First-principles data

| Crystal | Symmetry | Functional | ΔE_f [eV atom⁻¹] |
|---|---|---|---|
| monoclinic Sn2SiSe2S2 | Cm | PET-OMAD-S (machine-learned potential) | -0.46 |